Calculated properties

We ran BEEF-vdW on MnNiSn4 (I422) (remark: doubtful: it includes the strain energy of another functional's geometry) and found that its energy of mixing from NiSn2 and MnSn2 in the I4/mcm structure is 1.225 meV/atom.